First-principles data

Compound; Space group; Method; L* value; CIELAB a*; Colour coordinate b*; Colour coordinate C* (CIELAB)
TiRh3; P63/mmc; r²SCAN; 85; -2; -4; 4
NbVMo; Imma, No. 74; r²SCAN; 83; -1; 1; 1
CaYZnAl; F-43m, No. 216; r²SCAN; 78; 0.00; -5; 5
Ba2AuTe3; Cmcm, No. 63; r²SCAN+rVV10; 53; 2; -14; 14
Th3BSe2; C2/m; r²SCAN+rVV10; 65; -2; 6; 6
MgWRu2; Fm-3m; r²SCAN; 81; 0.00; -4; 4
Nd2Ni2Al; Immm; r²SCAN; 81; -2; 4; 4
PdZn8; I4/mmm, No. 139; r²SCAN; 90; -1; 3; 3